PBEsol predicts that CsEuS2 (P63/mmc, No. 194) has a frequency of the lowest Γ-point optical mode (negative values denote imaginary frequencies) of 36.52 cm-1.